Computed values

Ni (111)/ThS2 (001) by r2SCAN+rVV10 with HSE06 band edges (remark: this method failed a lab check: a barrier's change between two metals on one substrate) → n-type SBH 0.241 eV, p-type SBH 1.41 eV
Gd3Si5 deposited on Ge (110) by r2SCAN with HSE06 band edges (remark: 4f levels left out) → n-type SBH 0.593 eV, p-type SBH 0.0596 eV
P21/m MoTe2(001) on P63/mmc GaS(0001) by r2SCAN+rVV10 with HSE06 band edges (remark: this method failed a lab check: a barrier's change between two metals on one substrate) → n-type SBH 0.977 eV, p-type SBH 1.30 eV
HfN (100)/Rb2HgO2 (001) by r2SCAN+rVV10 with HSE06 band edges (remark: this method failed a lab check: a barrier's change between two metals on one substrate) → n-type SBH 0.910 eV, p-type SBH 2.48 eV
cubic TaN (100)/Cu2ZnSiS4 (110) by r2SCAN+rVV10 with HSE06 band edges (remark: this method failed a lab check: a barrier's change between two metals on one substrate) → n-type SBH 0.996 eV, p-type SBH 1.70 eV
SiTe2 (0001)/AlGaN2 (010) [wurtzite (10-10)], lattice match 2 by r2SCAN+rVV10 with HSE06 band edges (remark: this method failed a lab check: a barrier's change between two metals on one substrate) → n-type SBH 2.28 eV, p-type SBH 2.11 eV
TaAs (103)/NaYS2 (0001) by r2SCAN+rVV10 with HSE06 band edges (remark: this method failed a lab check: a barrier's change between two metals on one substrate) → n-type SBH 2.83 eV, p-type SBH 0.350 eV
Au (110)/ZrMo2O8 (001), lattice match 2 by r2SCAN+rVV10 with HSE06 band edges (remark: this method failed a lab check: a barrier's change between two metals on one substrate) → n-type SBH 0.360 eV, p-type SBH 3.97 eV